Calculated properties

Formula & Space group & System & Functional & Remark & Result \\
\hline
reaction Ru(acac)* + O* → Ru* + CH3C(O)2CHC(CH3)O* on Ru(10-15) & - & acac: acetylacetonate & optB88-vdW//rev-vdW-DF2 & the same calculation in rev-vdW-DF2 missed its lab check; a much lower path may exist & activation barrier from the separately adsorbed reactants 2.36 eV \\
a-InGaZnO4 obtained at a quenching rate of 270 K ps⁻¹ & - & O atom (bonded to 1 In, 1 Ga and 1 Zn at 1.82 to 2.10 Å), quenched sample no. 5, free of defects & r²SCAN with semicore states & such values missed their lab check; a learned potential made the glass & quadrupole coupling C_Q of ¹⁷O 5.36 MHz \\
homogeneous gas-phase protolytic reaction between Al(CH3)2Cl and H2O2 producing Al(CH3)2(OOH) and HCl & - & - & CCSD(T)//ωB97X-D3(BJ) & - & reaction enthalpy at 298 K 11.6 kJ/mol \\
Ru(0001) (bare) versus SiOCH, represented by methylated amorphous SiO2 with 2.8 Si–CH3 and 1.4 OH per nm² & - & initial uptake of (ethylcyclopentadienyl)(pyrrolyl)ruthenium with no inhibitor, p_precursor = 10 Pa & transition-state theory on optB88-vdW//r²SCAN+rVV10 (no better than guessing on published processes) & r2SCAN+rVV10 missed its lab check on sticking probabilities; first steps on ideal surfaces, not a film's selectivity; one patch of a glass that a learned potential made; the slab may have a lower form; this approach missed its lab check on selectivity; uptake on Ru(0001) may be too high & log10 of the uptake rate on Ru(0001) over that on SiOCH (150 °C) 10.0; log10 of the uptake rate on Ru(0001) over that on SiOCH (250 °C) 8.2; log10 of the uptake rate on Ru(0001) over that on SiOCH (350 °C) 7.0 \\
gas-phase dissociative electron attachment e⁻ + MoMeCl2 → MoCl2⁻ + CH3 & - & - & B2GP-PLYP-D3(BJ)//ωB97X-D3(BJ) & not checked against measurements & thermochemical threshold energy at 0 K 0.12 eV \\
c-C5H5(a) + O(a) → c-[CCHCHCHCH](a) + OH(a) on Mo(111) & - & - & harmonic transition-state theory on rev-vdW-DF2 & this method missed its lab check on barriers; the barrier may be far too high, as the path may not begin at the reactant's lowest pose & log10 of the forward rate constant in s⁻¹ (200 °C, per site at unit coverages) 0.0; log10 of the forward rate constant in s⁻¹ (300 °C, per site at unit coverages) 2.2; log10 of the forward rate constant in s⁻¹ (400 °C, per site at unit coverages) 3.8; log10 of the backward rate constant in s⁻¹ (300 °C, per site at unit coverages) 6.9 \\
the gas-phase dissociation BH(NH3)⁻ (in loosely held pieces) → BH⁻ + NH3 & - & - & ωB97M-V//ωB97X-D3(BJ) & not checked against measurements; the ion is at best metastable; a dipole-bound anion wouldn't show in this basis & dissociation energy at 0 K 0.30 eV \\
Si0.5Ge0.5(100)-(2×1) with the dangling bond of each dimer atom saturated by one H & - & reaction Si-H* + Si2H6 → Si-SiH2(SiH3)* + H2, lateral cell area: 1.22 nm² & ωB97M-V//r²SCAN+rVV10 & not checked against measurements; one random arrangement of the alloy; other bonds change too & reaction energy (from the separated reactants to the adsorbed products) -0.31 eV; reaction energy (from the separated reactants to the separated products) -0.29 eV; desorption energy of the gaseous product 0.02 eV \\
a single Mo adatom on monolayer MoTe2 & - & - & PBEsol & the same calculation in r2SCAN+rVV10 missed its lab check on metal adatoms; the adatom is metastable, as it's lower once it enters or rearranges the surface; functionals disagree on its spin & adsorption energy from the free atom (negative if bound) -1.484 eV \\
single Ti atom on freestanding GaS monolayer with one S vacancy in the top S layer & - & adsorbed state reached from the upper face, periodic substrate layer of 63 atoms & r²SCAN+rVV10 & - & highest filled level relative to the vacuum (on the atom's side) -5.11 eV; lowest empty level relative to the vacuum (on the atom's side) -3.98 eV \\
the aqueous reaction H2O + [Si(OH)3(OAl(OH)3)]⁻ → Si(OH)4 + [Al(OH)4]⁻ & - & undissociated molecules at 1 mol/L in pure water, no explicit solvent & ωB97M-V/C-PCM//B3LYP-D4 & checked against only a few measurements & Gibbs energy of reaction at 25 °C 31.6 kJ/mol \\
clean Si(100)-p(2×2) with buckled dimers & - & one impact of a neutral 5 eV H atom, at normal incidence, aiming point 0.1 Å from the highest Si atom, line of incidence 0.10 Å from surface Si and 1.82 Å from Si at a depth of 1.4 Å, substrate at 0 K, when the force on the projectile peaks & r2SCAN & not checked against measurements; one trajectory, not a mean & potential energy (relative to the slab at rest and the projectile far away) 4.74 eV \\
the gas-phase silylation ZrCl4 + SiH2Cl2 → Zr(SiHCl2)Cl3 + HCl & - & - & PW6B95-D3(BJ)//ωB97X-D3(BJ) & not checked against measurements; the saddle lies below the separated products & activation enthalpy at 298 K (from separated reactants, singlet path) 176.2 kJ/mol \\
pair of bare Cu(111) and, as its reference, amorphous SiO2 with 4.1 OH/nm² & - & initial uptake of MoCl5 after the inhibitor acetic acid (100 Pa; a layer with a one-molecule gap in each cell wherever it stays), p_precursor = 10 Pa & transition-state theory on r²SCAN+rVV10 (no better than guessing on published processes) & this method missed its lab check on sticking probabilities; first steps on ideal surfaces, not a film's selectivity; one patch of a glass that a learned potential made; the slab has a lower form; this approach missed its lab check on selectivity; uptake on Cu(111) is rough & log10 of the uptake rate on Cu(111) over that on SiO2 (250 °C) 6.4 \\
H at the grain boundary of a Σ7 (321)[-111] symmetric tilt bicrystal of fcc Cu & - & interstitial segregant, 4.18 atoms/nm² of boundary & r²SCAN + Landauer transport & this method missed its lab check on pure metals' clean boundaries; may not be converged & specific resistance added to the clean boundary's 0.105 fΩ m²; specific resistance 0.262 fΩ m²; mean electron reflection probability 23.1 %; Landauer conductance per area 0.8813 ×10¹⁵ S/m² \\
methylated amorphous SiO2 (a model of SiOCH), with 2.8 Si-CH3 and 1.4 OH per nm² & - & reaction OH* + FC6H4NH2 → C6H5FN* + H2O, 1.45 nm² cell & HSE06-D3(BJ)//r²SCAN+rVV10 & not checked against measurements; one patch of a glass that a learned potential made; the slab may have a lower form & reaction energy (from the separated reactants to the adsorbed products) -0.32 eV; reaction energy (from the separated reactants to the separated products) 0.07 eV; desorption energy of the gaseous product 0.39 eV \\
4H-SiC & P63mc & C on Si's site next to a vacancy of Si, 4H polytype, charge -2, spin 1, on the hexagonal site of Si and the quasi-cubic site of Si, about C1 symmetry, nucleus: Si with 4 C at 1.83 to 1.93 Å, 3.53 Å from the atom with the most spin & DD-PBE0 on HSE06 geometries & the isotropic part lacks core polarization & isotropic ²⁹Si hyperfine coupling a 13.4 MHz; axial ²⁹Si hyperfine coupling b (A∥ = a + 2b) 0.17 MHz \\
clean TiN(100) & - & reaction SiMe3(OMe) → C4H11OSi* + H* (by C-H scission, on the surface's metal atoms; SiMe3(OMe) = methoxytrimethylsilane), 1.16 nm² slab cell, gas phase at 10 Pa & transition-state theory on rev-vdW-DF2//r²SCAN+rVV10 & this method missed its lab check on sticking probabilities; with estimated vibrations & Arrhenius activation energy of the reaction from the adsorbed state (250 °C) 1.39 eV; log10 of the rate constant of the reaction from the adsorbed state in s⁻¹ (250 °C) -0.9; log10 of the reverse rate constant in s⁻¹ (250 °C) 3.5; log10 of the reaction probability per collision (250 °C) -12.4 \\
bixbyite In2O3 & Ia-3 & Bi on In's site, on the In site with 6 O neighbours at a mean 2.19 Å, net spin 0 μB at charge +2 and 1 μB at charge +1, in a metastable form at charge +2 & DD-r²SCAN & - & transition level above valence band (+2/+1) 2.16 eV; transition level below conduction band (+2/+1) 1.36 eV \\
monoclinic (P21/c) Hf0.75Zr0.25O2 with Ga on 6.25% of the cation sites and compensating vacancies on 1.56% of the O sites & - & stress-free, one quasi-random Hf23Zr7Ga2O63 cell & PBEsol & - & mean static permittivity (at fixed strain) 18.7; lowest principal static permittivity (at fixed strain) 15.7; middle principal static permittivity (at fixed strain) 19.3; highest principal static permittivity (at fixed strain) 21.0 \\
[NbOCl2(OH)(H2O)2] (solvent: water) & - & six-coordinate, distorted octahedral, singlet spin state & B3LYP-D4/C-PCM with no outer waters & - & bond length from Nb to Cl 2.419 Å; bond length from Nb to oxo 1.718 Å; bond length from Nb to hydroxide 1.904 Å; shortest bond length from Nb to water 2.267 Å; longest bond length from Nb to water 2.427 Å \\
Pca2₁ HfO2 with Al on 12.5% and Ta on 12.5% of the cation sites & - & fully relaxed, single Hf24Al4Ta4O64 SQS & r²SCAN+rVV10 & - & effective coordination number of O 3.1; mean bond length of O 2.073 Å \\
H-covered 2×2 InN(0001) with adsorbed N adatoms & - & reaction Mg(C5H5)2(g) + H* → MgC5H5* + C5H6(g) (exchange with a surface group; the molecule's C atom bonds to the surface group's H atom, and the rest of the molecule stays on the surface) at a surface N adatom, 1.30 nm² slab cell & r²SCAN+rVV10 & the saddle covers only a later part of the step & C-H distance at the transition state (a bond that the reaction forms) 1.28 Å; Mg-C distance at the transition state (a bond that the reaction breaks, shortest of 5) 2.42 Å; Mg-C distance at the transition state (a bond that the reaction breaks, longest of 5) 3.64 Å; N-H distance at the transition state (a bond that the reaction breaks) 1.61 Å; lower bound on the transition state's imaginary frequency 742 cm-1 \\
gallium zinc oxide (amorphous, 1 Ga per 1 Zn) & - & Ga atom (neighbours O at 1.85, 1.90 and 1.92 Å; H at 1.57 Å; nearest metal Ga at 2.94 Å; 1.57 Å from the defect) at an O vacancy holding one H (charge 0; as H on metal; the missing O was bonded to 1 Ga and 3 Zn; nearest metals Ga at 1.9 Å, Zn at 2.4 Å, Zn at 2.6 Å, Ga at 2.8 Å and Zn at 2.9 Å) & HSE06 on r²SCAN geometries & not checked against measurements; a learned potential made the glass; this method's Ga and In couplings were 30 to 70% too small in two measured radicals; the isotropic part lacks core polarization; this form is never the stable one in HSE06 & isotropic ⁶⁹Ga hyperfine coupling 54.3 MHz; principal ⁶⁹Ga hyperfine value (smallest in size) 50.8 MHz; principal ⁶⁹Ga hyperfine value (middle in size) 51.0 MHz; principal ⁶⁹Ga hyperfine value (largest in size) 61.3 MHz \\
AlCl3F* → AlCl3* + F* on the Al-terminated Al3Ti(110) surface & - & - & RPBE//rev-vdW-DF2 & - & activation barrier from the adsorbed reactant 0.17 eV \\
ZnO (P63mc) with Se on 2.78% of the O sites (1.2×10²¹ cm⁻³) & - & periodic array of neutral dopants, at the undoped r2SCAN lattice, no spin-orbit coupling & r2SCAN & not checked against measurements & shift of the conduction band edge on doping (aligned at the host's cores) 0.092 eV; spectral weight kept by the conduction band edge 97 %; share of the conduction band edge on Se 1.3 % \\
polar orthorhombic (Pca21) ZrO2 with Y on 6.25% of the cation sites and compensating vacancies on 1.56% of the O sites & - & clamped to the polar phase's (001) plane at -3% biaxial strain, in its own lowest orientation, one quasi-random Zr30Y2O63 cell & r2SCAN & not checked against measurements & calculated band gap (counting any defect levels) 3.85 eV \\
vacancy of S beside a vacancy of S in the same plane in free-standing monolayer WSSe (Janus 2H) & - & - & rev-vdW-DF2 & such values missed their lab check & transition level above valence band (0/-1) 1.58 eV; transition level below conduction band (0/-1) 0.16 eV; transition level relative to the vacuum level (0/-1) -4.06 eV \\
N_O in the TiN(001)/a-ZrO2/TiN(001) stack & - & distance to the outermost electrode plane 2.1 Å, interface 1, neighbours: 1 Ti, 3 Zr, sheet density 8.6×10¹³ cm⁻² & LAK & one site in one model; includes another atom's leaving its site; includes a wider rearrangement of the stack; another form of the defect shifts it differently; the oxide holds a little charge at the Fermi level; only its sign was checked against measurements & shift of the electron barrier (positive if the effective work function rises) -0.17 eV \\
clean InP(110) & - & N atom (in C6H18HfN3; bonded to 2 C and Hf; one of 2 alike) of the adsorbed product of the step Hf(NMe2)4 → Hf(NMe2)3* + NMe2*, coverage = 0.68/nm2 & PBEsol ΔSCF on r²SCAN+rVV10 geometries & its lab check passed, but had no case like this; the product may have lower forms & core-level N 1s binding energy (from the vacuum level of the adsorbate-free surface, calibrated to one measured line) 403.38 eV \\
gas-phase dissociation GeMe2(tBu)⁻ → GeMe(tBu)⁻ + CH3 & - & - & ωB97M-V//ωB97X-D3(BJ) & not checked against measurements & dissociation energy at 0 K 2.77 eV \\
amorphous Al2O3/amorphous InGaZn4O7 heterostructure & - & O atom (bonded to 2 Al at 1.68 to 1.69 Å with an angle of 131°; 3.0 Å into the amorphous Al2O3 from the interface) in a stack & HSE06 ΔSCF & atoms' shifts narrowly missed their lab check; one small model of the interface; includes this model's interface dipole & core-level O 1s binding-energy shift (relative to the mean line inside the amorphous InGaZn4O7) -0.84 eV \\